First-principles data

Within r²SCAN+rVV10, Fe2Co (I4/mmm) is found to have a magnetic moment of 2.48 μB per atom.
Within rVV10, the (11-20) surface of CaGeSeO6 (P312) (4.9 Å film) is found to have an ionization energy of 6.56 eV.
Ga11Ti5 (P4mm, No. 99) was studied in optB88-vdW, where its density of states within about 0.4 eV of the Fermi level equals 0.404 states/eV per atom.
Within r2SCAN meta-GGA, WFePt2 (I4/mmm) is found to have a magnetic moment of 0.56 μB per atom.
V2W (I4/mmm) was studied in r²SCAN+rVV10, where its density of states within about 0.4 eV of the Fermi level equals 1.163 states/eV per atom.
Within WC, AsBi3Sc8Te4 (R-3m, No. 166) is found to have a density of states within about 0.4 eV of the Fermi level of 0.544 states/eV per atom.
Hf8C3N2 (C2/m) was studied in SCAN+rVV10, where its density of states within about 0.4 eV of the Fermi level equals 0.375 states/eV per atom.
the CoO6ReSr2 (010) surface (P21/c, No. 14) (11.0 Å thick) was studied in GGA-PBEsol (remark: not the ground state), where its largest spin moment on one atom equals 2.232 μB.
Within HSE03, the AgO8ScTe2 (010) surface (Cmmm, No. 65) (10.7 Å thick) is found to have an ionization energy of 6.52 eV.
Within HISS, substitutional Cd on the Sb site in Pd5SbTi (P4/mmm, No. 123) (1 out of 4) is found to have a density of states within about 0.4 eV of the Fermi level of 0.276 states/eV per atom.
CdO6Sr2Te (C2/m, No. 12) was studied in r2SCAN meta-GGA, where its electron effective mass equals 0.38 electron masses.
Within optPBE-vdW, the AgMg7Pd2 (11-20) surface (P3m1, No. 156) (9.2 Å thick) is found to have a theoretical band gap of 0.00 eV.
Within r2SCAN meta-GGA, a neutral Ga vacancy (5-fold site) in Ba2AuGa3Ge4 (P-4m2) (40-atom cell) is found to have a density of states within about 0.4 eV of the Fermi level of 0.331 states/eV per atom.
Within HSEsol, the (110) surface of Sc4TiN5 (I4/mmm) (4.4 Å film) is found to have a work function of 1.77 eV.
A neutral Ru vacancy (site 1 of 2) in Ru6VW (P-6m2, No. 187) (24-site supercell) was studied in AM05, where its density of states within about 0.4 eV of the Fermi level equals 1.060 states/eV per atom.
Within HSE06 hybrid DFT, a neutral C vacancy (next to 4 Ti and 2 V) in CTiV (I-4m2, No. 119) (relative to the pure elements, supercell of 30 atoms) (remark: doubtful: it includes the strain energy of another functional's geometry) is found to have a formation energy of 2.80 eV.
In substituting for V (site 1 of 2) in V4GaSiN2 (P-6m2) (1 in 16) was studied in optB88-vdW (remark: doubtful: it includes the strain energy of another functional's geometry), where its substitution energy equals 4.43 eV.
Within r2SCAN meta-GGA, Sc4Rh5In (P4/mmm) is found to have a lattice constant a of 3.223 Å and a lattice constant c of 15.88 Å.
The (10-10) surface of CrRhAs (P-62m) (22.1 Å film) was studied in GGA-PBEsol (remark: not the ground state), where its work function equals 4.45 eV.
the Mn4Nb5W (110) surface (P4/mmm, No. 123) (8.7 Å thick) was studied in HSE06 hybrid DFT, where its work function equals 4.48 eV.
Al4Ga2Sr (Pmm2, No. 25) was studied in rSCAN (remark: doubtful: it includes the strain energy of another functional's geometry), where its energy of mixing from SrGa6 and SrAl6 in the P4/mmm structure equals -32.97 meV/atom.
Substitutional Cd on the Zn site (8-fold site) in Ca2Ga4SnZn3 (C222, No. 21) (1 out of 9) was studied in r2SCAN meta-GGA, where its density of states within about 0.4 eV of the Fermi level equals 0.232 states/eV per atom.
A neutral native Ag interstitial in AgMg5Rh (P4/mmm, No. 123) (28-site supercell) was studied in HSE06 hybrid DFT, where its density of states within about 0.4 eV of the Fermi level equals 0.348 states/eV per atom.
Fe4Co3 (R-3m) was studied in GGA-PBEsol, where its transverse speed of sound in a polycrystal equals 3.555 km/s and its elastic Debye temperature equals 530.8 K.
Within WC, AlGaInN3 (Cc, No. 9) (remark: doubtful: it includes the strain energy of another functional's geometry) is found to have a formation energy of -0.69 eV per atom.
Mn substituting for Fe in Cs4KLiFe2F12 (R-3m) (1 in 4) was studied in r²SCAN+rVV10, where its net spin moment of the cell equals 19 μB and its largest spin moment on one atom equals 4.142 μB.
Within r2SCAN meta-GGA, Mg2Cd4Hg2AsTe7 (P1) (close pair) is found to have an interaction energy of the pair (negative for attraction) of -0.042 eV.
Within GGA-PBEsol, the (110) surface of YScCu2 (P4/mmm) (7.0 Å film) is found to have a surface energy of 1.32 J/m².
Within optB88-vdW, the Cu4Pt (001) surface (I4/m, No. 87) (5.5 Å thick) (remark: doubtful: the k-mesh, or the interpolation on it, may be too coarse) is found to have a work function of 5.03 eV.
HfInPtRh (I-4m2, No. 119) was studied in GGA-PBEsol, where its bulk modulus equals 193 GPa.
Within r2SCAN meta-GGA, substitutional Pt on the Pd site (next to 4 Ag and 8 Pd) in AgHfPd6 (P4/mmm, No. 123) (1 out of 24) is found to have a density of states within about 0.4 eV of the Fermi level of 0.727 states/eV per atom.
Within HSE06 hybrid DFT, a (101)-oriented film of HfPt2 (film thickness ca. 13 Å, Miller indices {301} in the underlying tetragonal lattice, Pd substitution at the outermost Pt positions) is found to have a work function of 4.31 eV.